compound	symmetry	case	theory	remark	result
cubic aluminum arsenide	F-43m, cubic	in shear on (110) along [001], other stresses relaxed	r²SCAN	-	elastic strain energy per atom at a shear strain of 21% 189.2 meV/atom; elastic strain energy per atom at a shear strain of 24.5% 261.0 meV/atom; elastic strain energy per atom at a shear strain of 28% 348.3 meV/atom; elastic strain energy per atom at a shear strain of 28.9% 382.1 meV/atom; elastic strain energy per atom at a shear strain of 29.8% 415.5 meV/atom
cubic ruthenium monosilicide	Pm-3m, cubic	in tension along [211], other stresses relaxed	r²SCAN	-	strain energy at 1% tensile strain 0.9 meV/atom; strain energy at 2.5% tensile strain 5.6 meV/atom; strain energy at 5% tensile strain 22.2 meV/atom
indium(III) phosphide	F-43m, cubic	ordered alloy with silicon at a site fraction x = 1/8 on the indium sublattice, neutral In7SiP8 cell of symmetry F-43m, in shear on (111) along [11-2], other stresses relaxed	r²SCAN	-	elastic strain energy per atom at a shear strain of 1.4% 0.3 meV/atom; elastic strain energy per atom at a shear strain of 3.5% 1.6 meV/atom; elastic strain energy per atom at a shear strain of 7% 6.0 meV/atom; elastic strain energy per atom at a shear strain of 10.5% 12.5 meV/atom; elastic strain energy per atom at a shear strain of 14% 21.6 meV/atom; elastic strain energy per atom at a shear strain of 17.5% 33.2 meV/atom
orthorhombic titanium disilicide	Cmcm, orthorhombic	C49 structure, axes a < c < b, in tension along [001], other stresses relaxed	r²SCAN	past the first instability in r2SCAN	strain energy at 15% tensile strain 208.0 meV/atom; strain energy at 17.5% tensile strain 264.0 meV/atom; strain energy at 20% tensile strain 322.0 meV/atom; strain energy at 22.5% tensile strain 380.2 meV/atom
rhombohedral germanium monotelluride	R3m, rhombohedral	polar rhombohedral structure, in tension along [10-1-1], other stresses relaxed	r²SCAN	-	strain energy at 7.5% tensile strain 12.7 meV/atom; strain energy at 8.8% tensile strain 16.0 meV/atom; strain energy at 10% tensile strain 19.3 meV/atom; strain energy at 12.5% tensile strain 25.8 meV/atom
tetragonal barium titanium oxide	P4mm, tetragonal	tetragonal perovskite structure, in tension along [111], other stresses relaxed	r²SCAN	in r2SCAN the structure is unstable, or nearly so, even before it's strained	strain energy at 8.1% tensile strain 40.6 meV/atom
trigonal Ni2Al3	P-3m1, trigonal	D513 structure, in tension along [0001], other stresses relaxed	r²SCAN	-	strain energy at 1% tensile strain 1.2 meV/atom; strain energy at 2.5% tensile strain 7.2 meV/atom; strain energy at 5% tensile strain 26.4 meV/atom; strain energy at 7.5% tensile strain 54.8 meV/atom; strain energy at 10% tensile strain 90.1 meV/atom; strain energy at 12.5% tensile strain 130.4 meV/atom
cubic scandium trialuminide	Pm-3m, cubic	L12 structure, in biaxial tension in (110), equal strains in the plane, free along its normal	r²SCAN	-	strain energy at 12% biaxial strain 248.2 meV/atom